Simulation summary

At the r2SCAN level, the F(Te) defect in CdTe (-1 charge state, C_2v configuration) shows a mean distance from F to 2 Cd neighbours (for the defect's F, 64-site cell, one k-point) of 2.214 Å and a net spin moment of 0 μB.